Computed values

Task: estimate the r²SCAN on HSE06 geometries result for the F-Al pair (F$_\text{i}$–Al$_\text{Si}$) in low quartz (SiO$_2$) (charge -1, spin 1/2, about C1 symmetry, nucleus: Si with 4 O at 1.59 to 1.62 Å, 3.14 Å from the atom with the most spin).
Answer: spin-up minus spin-down electron count in the atom's Voronoi cell -0.001 electrons